Computed values

InGaZnO4 in the amorphous state, O atom (bonded to 2 In and 1 Ga; 3.32 Å from the defect) at interstitial H (charge +1; as a hydroxyl; nearest metals In at 2.4 Å, In at 2.6 Å, Ga at 2.9 Å, In at 3.0 Å and Ga at 3.1 Å) by r²SCAN (remark: not checked against measurements; a learned potential made the glass; without the cell's charged background, about 0.2 eV higher per unit of positive charge; with the core hole its sign may differ) -> O 1s binding energy shift without final-state effects, relative to the O average in the defect-free film -0.29 eV, change in the atom's initial-state O 1s binding energy on introducing the defect 0.04 eV
a-In–Ga–Zn–O with cation ratio In:Ga:Zn = 2:1:2, O atom (bonded to 1 In and 3 Zn; 3.69 Å from the defect) at interstitial H (charge -1; as a hydroxyl; nearest metals Zn at 2.4 Å, In at 2.5 Å, Zn at 2.7 Å, Zn at 2.7 Å and In at 2.9 Å) by r²SCAN (remark: not checked against measurements; a learned potential made the glass; metals trap two of the electrons, and in HSE06 such forms are almost never as stable as charge +1; includes a lasting rearrangement of the glass; without the cell's charged background, about 0.2 eV higher per unit of positive charge; with the core hole its sign may differ) -> O 1s binding energy shift without final-state effects, relative to the O average in the defect-free film -0.22 eV, change in the atom's initial-state O 1s binding energy on introducing the defect 0.07 eV
a-In–Ga–Zn–O with cation ratio In:Ga:Zn = 2:3:1, O atom (bonded to 1 In and 2 Ga; to 2 In and 2 Ga without the defect; 2.37 Å from the defect) at an O vacancy holding one H (charge +1; as H on metal; the missing O was bonded to 2 In and 1 Ga; nearest metals Ga at 1.7 Å, In at 2.1 Å, In at 3.3 Å, In at 3.5 Å and Ga at 3.6 Å) by r²SCAN (remark: not checked against measurements; a learned potential made the glass; without the cell's charged background, about 0.2 eV higher per unit of positive charge; with the core hole its sign may differ) -> O 1s binding energy shift without final-state effects, relative to the O average in the defect-free film -0.29 eV, change in the atom's initial-state O 1s binding energy on introducing the defect -0.04 eV
amorphous HfO2 on amorphous InGa3Zn2O8, model's only O atom bonded to two Hf, one Ga and one Zn in the amorphous HfO2 in a stack by PBEsol on HSE06 geometries (remark: atoms' shifts narrowly missed their lab check; one small model of the interface; includes this model's interface dipole) -> initial-state O 1s core-level shift relative to the mean line inside amorphous InGa3Zn2O8 -0.10 eV